DFT results

According to LDA, the neutral point defect Cu_Pt (next to 8 Al and 2 Ir) in IrPt2CuAl8 (#21) (supercell of 36 atoms) has a density of states within about 0.4 eV of the Fermi level of 0.413 states/eV per atom.
According to r2SCAN, the neutral point defect N_i in Ta6NbN7 (#38) (supercell of 28 atoms) has a density of states within about 0.4 eV of the Fermi level of 0.153 states/eV per atom.
According to HSE06, the neutral point defect Ca_i in Ca3Mg4 (#176) (supercell of 28 atoms) has a density of states within about 0.4 eV of the Fermi level of 0.608 states/eV per atom.
At the r2SCAN level, the neutral point defect V_Pt (site 2 of 2) in TiPt3Se8 (#164) (supercell of 36 atoms) shows a density of states within about 0.4 eV of the Fermi level of 0.278 states/eV per atom.
At the r2SCAN level, Ti substituting for Y in YZn6Ga2 (P4/mmm) (1 in 4) shows a density of states within about 0.4 eV of the Fermi level of 0.272 states/eV per atom.
At the r²SCAN+rVV10 level, CoPd3Si4 (#6) shows a density of states within about 0.4 eV of the Fermi level of 0.259 states/eV per atom.
According to PBEsol, the point defect O_F (5-fold site) in CsAgF3 (#140) (8.33% O doping) has a density of states within about 0.4 eV of the Fermi level of 0.444 states/eV per atom.
At the MS1 level, LaZnIn (#186) shows a density of states within about 0.4 eV of the Fermi level of 0.302 states/eV per atom.
According to PBEsol, Sr substituting for Ti in α-Ti (P63/mmc) (2.08% Sr) has a density of states within about 0.4 eV of the Fermi level of 1.287 states/eV per atom.
At the HSE06 level, the point defect Ga_Ge in Zr3Nb2Ge3 (#193) (sublattice concentration 1/12) shows a density of states within about 0.4 eV of the Fermi level of 0.431 states/eV per atom.
According to PBEsol, a neutral Cu vacancy (12-fold site) in ZrCu5 (P6/mmm) (36-atom cell) has a density of states within about 0.4 eV of the Fermi level of 0.715 states/eV per atom.
According to PBEsol, Ge3Si2C (P3m1) (remark: doubtful: the average over energy may be far from the value at the Fermi level itself, and can even change the other way) has a density of states within about 0.4 eV of the Fermi level of 0.171 states/eV per atom.
At the PBEsol level, Fe substituting for Cu (site 1 of 2) in Cu3AsS4 (I-42m) (1 in 12) shows a density of states within about 0.4 eV of the Fermi level of 0.356 states/eV per atom, a spin polarisation near the Fermi level of -1.09 %, a net spin moment of the cell of 1.966 μB and a largest spin moment on one atom of 1.670 μB.
At the HSEsol level, the point defect S_C (site 2 of 3) in Zr4Ta2C5 (#12) (sublattice concentration 1/15) shows a density of states within about 0.4 eV of the Fermi level of 0.237 states/eV per atom.
At the PBEsol level, the point defect Ga_Sn (8-fold site) in Hf5Sn4 (#193) (sublattice concentration 1/16) shows a density of states within about 0.4 eV of the Fermi level of 0.536 states/eV per atom.
According to optB88-vdW, Ti5Nb (#10) has a density of states within about 0.4 eV of the Fermi level of 1.598 states/eV per atom.
At the PBEsol level, a neutral Ru vacancy (site 2 of 3) in MnRu5Al4 (P4/mmm) (40-atom cell) shows a density of states within about 0.4 eV of the Fermi level of 0.753 states/eV per atom, a spin polarisation near the Fermi level of 21.24 %, a net spin moment of the cell of 9.09 μB and a largest spin moment on one atom of 2.555 μB.
At the WC level, Au substituting for Rh (next to 5 Pt and 7 Rh) in Rh7Pt5 (C2/m) (1 in 21) shows a density of states within about 0.4 eV of the Fermi level of 1.553 states/eV per atom.
At the r2SCAN level, the neutral point defect C_i in In9Sn2Bi (#123) (supercell of 24 atoms) (remark: doubtful: the cells may differ in a second way, such as a distortion that only some of them made, so their differences needn't come from the stated change) shows a density of states within about 0.4 eV of the Fermi level of 0.449 states/eV per atom.
At the r²SCAN-L level, the point defect Pt_Rh in Y2RhSi2 (#12) (sublattice concentration 1/6) shows a density of states within about 0.4 eV of the Fermi level of 0.601 states/eV per atom.
According to BEEF-vdW, the point defect Ga_Al in SrNiAl2 (#166) (sublattice concentration 1/16) has a density of states within about 0.4 eV of the Fermi level of 0.684 states/eV per atom.
According to rVV10, the point defect Hf_Nb in A15 triniobium tin (sublattice concentration 1/24) has a density of states within about 0.4 eV of the Fermi level of 1.167 states/eV per atom.
At the BEEF-vdW level, the point defect Mo_Ti (site 1 of 6) in Ti2CN (#156) (sublattice concentration 1/24) shows a density of states within about 0.4 eV of the Fermi level of 0.354 states/eV per atom.
According to HSE06, Cd substituting for Au in BaMg2AuSi (I4mm) (1 in 5) has a density of states within about 0.4 eV of the Fermi level of 0.347 states/eV per atom.
According to LDA, the neutral point defect B_i in Y5Co2Cu (#69) (supercell of 32 atoms) has a density of states within about 0.4 eV of the Fermi level of 1.055 states/eV per atom.
According to GFN1-xTB (tight binding), the point defect Re_Nb (7-fold site) in Nb5Se4 (#87) (sublattice concentration 1/15) has a density of states within about 0.4 eV of the Fermi level of 1.646 states/eV per atom.
At the WC level, Nb2WSi3Ge3 (C2) shows a density of states within about 0.4 eV of the Fermi level of 0.326 states/eV per atom.
At the TASK level, the point defect Cu_Ni (next to 8 Ni and 5 Si) in IrNi3Si2 (#26) (sublattice concentration 1/12) shows a density of states within about 0.4 eV of the Fermi level of 0.242 states/eV per atom.
At the HISS level, Pt4Cu3Al3 (#1) shows a density of states within about 0.4 eV of the Fermi level of 0.290 states/eV per atom.
At the PBEsol level, the point defect In_Al (next to 12 Al) in AuAl7 (#225) (sublattice concentration 1/56) (remark: doubtful) shows a density of states within about 0.4 eV of the Fermi level of 0.383 states/eV per atom.
At the r2SCAN level, Nb4AlGeC2 (#187) shows a density of states within about 0.4 eV of the Fermi level of 0.397 states/eV per atom.
According to HSE06, Ti6FeIn2 (#189) has a density of states within about 0.4 eV of the Fermi level of 0.724 states/eV per atom.